[r²SCAN with spin–orbit coupling] RbHoS2 (No. 166), holes in the valence band: (S²σ/τ)_max at room temperature = 7.8 ×10¹⁰ W/(m K² s), (S²σ/τ)_max at T = 600 K = 20 ×10¹⁰ W/(m K² s), (S²σ/τ)_max at T = 900 K = 39 ×10¹⁰ W/(m K² s)